DFT results

Crystal  Symmetry  Case  Functional  Remark  Result
Cs2HfBrCl4I  I4mm  -  PET-OMat-S+D3(BJ) (machine-learned potential)  -  elastic-constant Debye temperature TD 120.3 K
Na3Tl2Br5  C2/m  (100) surface plane, 18.9 Å thin film  HSE06  -  E_vac − E_VBM 6.77 eV
Hf8Ni6CuAu  Cm  -  PBEsol  -  E_form -0.45 eV per atom
RuTlTeO6  P312  (11-20) surface, 10.5 Å film  PBEsol  -  E_vac − E_VBM 5.81 eV
Ta12MoW5  Cm  middle pair  OFR2  -  average DOS within approximately ±0.4 eV of the Fermi level 0.956 states/eV per atom
tetradymite-type Sb2SeTe2  R-3m  Ge substituting for Se, 1 in 7  r2SCAN+rVV10  -  energy of substitution 1.87 eV
NbRuNiAl  I-4m2  (100) surface plane, 8.0 Å thin film  r2SCAN  -  average nearest-neighbour interatomic distance 2.544 Å; slab thickness between the outermost nuclei 6.266 Å; smallest interatomic separation 2.493 Å
ordered FeCo2In0.5Ga0.5  P4/mmm  -  LDA  doubtful: it includes the strain energy of another functional's geometry  ΔH_mix relative to FeCo2Ga (Fm-3m) and FeCo2In (Fm-3m) 8.444 meV/atom